{"compound": "substitutional Ga on the As site near the interface of Al₂O₃ on In₀.₅Ga₀.₅As(110)", "system": "3.1 Å into the In0.5Ga0.5As from interface 1, the upper (110) face of In0.5Ga0.5As against Al2O3, at a site bonded to 2 Ga + 2 In", "method": "HSE06", "remark": "one site in one model", "M_tot (spin) for charge state 0 [μ_B]": 0.00, "nearest-neighbor distance of the Ga atom, to Ga, charge state 0 [angstrom]": 2.381, "intrinsic atomic orbital (IAO) partial charge of Ga in charge state 0 [e]": -0.35}
{"compound": "solid Yb(C12H26N5)(C5H5)2 (C12H26N5 has SMILES CC(C)N=C(N=C(N(C)C)N(C)C)[N-]C(C)C)", "system": "molecular crystal, space group P-1, 2 formula units per primitive cell", "method": "rev-vdW-DF2", "d_avg(Yb–N) [angstrom]": 2.258, "d_avg(Yb–C) [angstrom]": 2.624, "minimum intermolecular H–H distance [angstrom]": 2.02, "shortest intermolecular d(C···H) [angstrom]": 2.73, "minimum intermolecular C–C distance [angstrom]": 3.49}
{"compound": "amorphous Ga-Zn-O with Ga:Zn = 5:1", "system": "Zn atom (bonded to 5 O; 3.85 Å from the defect) at an O vacancy (charge +2; the missing O was bonded to 3 Ga; nearest metals Ga at 1.9 Å, Ga at 2.8 Å, Ga at 2.9 Å, Ga at 3.1 Å and Ga at 3.6 Å)", "method": "r2SCAN", "remark": "not checked against measurements; a learned potential made the glass; includes a lasting rearrangement of the glass; without the cell's charged background, about 0.2 eV higher per unit of positive charge; with the core hole its sign may differ", "initial-state Zn 1s core-level binding energy shift relative to the Zn average in the defect-free film [eV]": 0.06, "change in the atom's initial-state Zn 1s binding energy on introducing the defect [eV]": -0.13}
{"compound": "ordered Mg₀.₅Zn₀.₅Se", "space_group": "#115", "system": "Sr at the Zn position, an ordered alloy, with the pure elements as reservoirs", "method": "r2SCAN+rVV10 with HSE06 band edges", "remark": "not converged with the cell's size; not checked against measurements", "formation energy (EF = Eg/2) [eV]": -1.72, "preferred defect charge q with the electron chemical potential at mid-gap [e]": 0.00}
{"compound": "a shorted capacitor of wurtzite Al0.67Sc0.33N (0001) between Ti-ended TiN(111) electrodes", "system": "8 cation planes thick, ordered alloy with zigzag chains of the rarer cation, rock-salt TiN strained to fit the film, abrupt single-domain model, polarized from bottom to top, with one added N atom in the layer of cation plane 4 from the bottom, one per 55 Å², neutral cell", "method": "r2SCAN+rVV10", "remark": "not checked against measurements; the electrode is strained by up to 5.6%", "relaxed nearest-neighbor N–Sc distance for the added N [angstrom]": 2.09, "distance from the added N to the nearest N (after relaxation) [Å]": 1.45, "relaxed nearest-neighbor N–Al distance for the added N [angstrom]": 1.80}
{"compound": "Ge-doped InGaZnO₄ (R3m, 11.1% of Zn sites substituted, 1.4×10²¹ cm⁻³)", "system": "crystal with Ga and Zn in separate layers, periodic array of neutral dopants, at the undoped r2SCAN lattice, site symmetry m, no spin-orbit coupling", "method": "LAK on r2SCAN geometries", "remark": "not checked against measurements", "change in VBM energy due to doping, with the host atom cores as reference [eV]": -0.167, "VBM spectral weight [%]": 72, "Ge character of the VBM [%]": 0.1, "dopant-induced CB edge shift (host-core reference) [eV]": -0.171, "spectral weight retained by the conduction band edge [%]": 97, "atom-projected weight of Ge at the conduction band edge EC [%]": 2.3}
{"compound": "bare (11̄02) surface of α-Al₂O₃", "system": "O atom (bonded to C, and to Al of the surface) of intact adsorbed acetic acid, coverage 0.82 per nm²", "method": "r2SCAN ΔSCF on r2SCAN+rVV10 geometries", "remark": "not checked against measurements; at best metastable, as a reacted form is lower", "O 1s binding energy shift relative to O bonded to C in gas-phase AcOH [eV]": -1.12, "O 1s binding-energy shift excluding final-state relaxation, relative to O bound to C in gaseous AcOH [eV]": 0.18, "final-state contribution to the O 1s core-level shift relative to O bonded to C in gas-phase AcOH [eV]": -1.30}
{"compound": "gaseous Hf(OMe)4(thf)", "system": "name: tetramethoxo(tetrahydrofuran)hafnium", "method": "binary-encounter-Bethe (BEB) theory on Hartree-Fock orbitals with an ωB97M-V threshold", "remark": "not checked against measurements", "peak electron-impact total ionization cross section (TICS) [Å²]": 32.5, "peak position of the electron-impact ionization cross section [eV]": 84}
{"compound": "ZnSe", "system": "Pb at the Zn position, with the pure elements as reservoirs", "method": "rev-vdW-DF2 with HSE06 band edges", "remark": "not checked against measurements", "formation energy (EF = Eg/2) [eV]": 1.84, "preferred defect charge q with the electron chemical potential at mid-gap [e]": 0.00}
{"compound": "near-interface carbon interstitial in Al₂O₃/4H-SiC(0001)", "system": "2.8 Å into the amorphous Al2O3 from interface 1, the Si face, (0001), of 4H-SiC against Al2O3, bonded to 1 Al + 2 O at charge +2, bonded to 2 Al + 1 H + 1 O at charge -2", "method": "r2SCAN", "remark": "one site in one model; the glass itself may hold the carrier; its rebonding leaves an atom further out short of a bond; the defect moves or rebonds away from this site; the same calculation in HSE06 missed its lab check", "ε(-1/-2) − E_VBM, 4H-SiC [eV]": 2.44}
{"compound": "amorphous mixed oxide of indium, gallium and zinc in the atomic proportions 4:1:1", "system": "O atom (bonded to 2 In and 1 Ga; 2.86 Å from the defect) at an O vacancy (charge +2; the missing O was bonded to 3 In; nearest metals In at 2.3 Å, In at 2.4 Å, In at 2.8 Å, In at 3.6 Å and In at 3.6 Å)", "method": "LAK on r2SCAN geometries", "remark": "such values missed their lab check; a learned potential made the glass; includes a lasting rearrangement of the glass", "C_Q(¹⁷O) [MHz]": 5.30}
{"compound": "amorphous mixed oxide of indium, gallium and zinc in the atomic proportions 1:4:1", "system": "Ga atom (bonded to 4 O; 2.56 Å from the defect) at interstitial H (charge -1; as H on metal; nearest metals In at 1.7 Å, Ga at 2.6 Å, In at 2.7 Å, Ga at 2.8 Å and Zn at 2.8 Å)", "method": "r2SCAN", "remark": "not checked against measurements; a learned potential made the glass; usually not the lowest form at this charge; without the cell's charged background, about 0.2 eV higher per unit of positive charge; with the core hole its sign may differ", "initial-state Ga 1s core-level binding energy shift relative to the Ga average in the defect-free film [eV]": 0.00, "change in the atom's initial-state Ga 1s binding energy on introducing the defect [eV]": -0.12}
{"compound": "HfSiO4", "space_group": "I41/amd", "system": "Fe on Hf's site, charge 0, spin 3, about C1 symmetry, nucleus: O with 1 Si at 1.62 Å, 1 Hf at 2.10 Å and 1 Fe at 2.12 Å, 2.12 Å from the atom with the most spin, mean of 2 alike", "method": "r2SCAN on HSE06 geometries", "remark": "the ground state is unsure; in a test radical the isotropic part was over 25% off the all-electron value", "a_iso(¹⁷O) [MHz]": -9.27, "anisotropic ¹⁷O hyperfine coupling constant b (A∥ = a + 2b) [MHz]": -3.18}
{"compound": "gas-phase ligand metathesis Al(N(CH₃)₂)3 + Si₂H₆ → AlH(N(CH₃)₂)2 + CH₃N(CH₃)SiH₂SiH₃", "method": "r2SCAN-D4//ωB97X-D3(BJ)", "remark": "not checked against measurements", "ΔH_rxn at 298 K [kJ/mol]": 39.1}
{"compound": "the reaction BCl3* → BCl2* + Cl* on Rh(100)", "method": "RPBE//rev-vdW-DF2", "remark": "not checked against measurements", "reaction energy for separately adsorbed reactants and products [eV]": -0.97}
{"compound": "SnS₂", "space_group": "#164", "system": "(101̄0) cleavage, 1T polytype, cut between atomic planes 1.06 Å apart, with S outermost on both sides", "method": "r2SCAN+rVV10", "rigid decohesion energy at an opening of 0.15 Å [J/m^2]": 0.059, "rigid decohesion energy at an opening of 0.3 Å [J/m^2]": 0.197, "rigid decohesion energy at an opening of 0.45 Å [J/m^2]": 0.373, "rigid decohesion energy at an opening of 0.51 Å [J/m^2]": 0.447, "rigid decohesion energy at an opening of 0.6 Å [J/m^2]": 0.558, "rigid decohesion energy at an opening of 0.8 Å [J/m^2]": 0.789}
{"compound": "otherwise H-covered Ge(001)-2×1", "system": "reaction BCl3(g) → BCl2* + Cl* (dissociative adsorption; BCl2 goes to the Ge atom and Cl to the Sn atom) at neighbouring atoms of two dimers in one row (bare Ge and bare Sn), 2.56 nm² cell", "method": "HSE06-D3(BJ)//r2SCAN+rVV10", "remark": "not checked against measurements", "product energy referenced to the separated reactants [eV]": -1.77}
{"compound": "Zr", "space_group": "P63/mmc", "system": "cleavage on the (11-20) plane, cut between atomic planes 1.62 Å apart", "method": "r2SCAN", "bonds cut per unit area of the cleavage plane [per nm²]": 41.4, "longitudinal stiffness coefficient C_nnnn along the plane normal n [GPa]": 153}
{"compound": "Mo(211) + 2.1 Br/nm² (adsorbed on the bare surface)", "system": "0.97 nm² cell", "method": "RPBE//r2SCAN+rVV10", "remark": "its electronic state is in doubt; r2SCAN+rVV10 missed its lab check on level shifts; r2SCAN+rVV10's magnetism here may be an artefact", "WF [eV]": 4.24, "ΔWF vs. unmodified surface [eV]": 0.31}
{"compound": "CoSi₂", "space_group": "#225", "system": "Bi at the Co position", "method": "PBEsol on r2SCAN geometries", "remark": "not checked against measurements", "dissolution energy of Bi with elemental bulk Bi and Co as reference states [eV]": 5.24}
{"compound": "adlayer of dmap on Al/Cu-terminated θ-CuAl2(101)", "system": "1.41 nm² cell, dmap: 1-dimethylamino-2-propoxide", "method": "optB88-vdW//rev-vdW-DF2", "remark": "not checked against measurements; the surface itself rearranges; at best metastable in rev-vdW-DF2; lies above a mixture of thinner and denser layers in rev-vdW-DF2", "mean energy of formation per adspecies at a surface density of 2.8 nm⁻², relative to CH₄, H₂O, NH₃ and H₂ gases [eV]": 2.89}
{"compound": "gas-phase protolysis MoCp2Cl2 + N2H4 → Mo(NH2NH)CpCl2 + CpH", "method": "ωB97X-D3(BJ)", "length of the reacting Mo–C bond in the first reactant [angstrom]": 2.22, "Mayer bond order of the reacting Mo-C bond in the first reactant": 2.61, "q_Hirshfeld(Mo) in the first reactant [e]": 0.50, "H–N bond length (reacting bond, second reactant) [angstrom]": 1.02, "Mayer bond order in reactant 2 of the H–N bond involved in the reaction": 0.99}
{"compound": "TiC", "space_group": "#225", "system": "Rh diffusion via vacancies, on Ti's site, paired with a vacancy of Ti, rich limits set by the pure elements or spontaneous vacancies, ignoring other compounds", "method": "RPBE on r2SCAN geometries", "remark": "the same calculation in r2SCAN missed its lab check; an upper bound; a lower path may be missing; diffusion in real samples may be far faster", "activation energy of diffusion with equilibrium vacancies, Ti-rich [eV]": 8.40, "activation energy of diffusion with equilibrium vacancies, C-rich [eV]": 7.90}
{"compound": "amorphous SiO2 with 4.1 OH per nm²", "system": "band of the Mo-Cl stretch of Cl bonded to Mo (one mode per cell) at the reacting site before the step O-H* + (O)2MoCl3* → (O)3MoCl2* + HCl (earlier: MoCl5 binds at O-H and loses Cl as HCl, then the grafted group loses Cl as HCl to another O-H), 1.5 nm² cell", "method": "rev-vdW-DF2", "remark": "such values missed their lab check in r2SCAN+rVV10; one small patch, and a learned potential made the glass; less sure, as it couples to atoms that were held", "harmonic frequency [cm-1]": 414}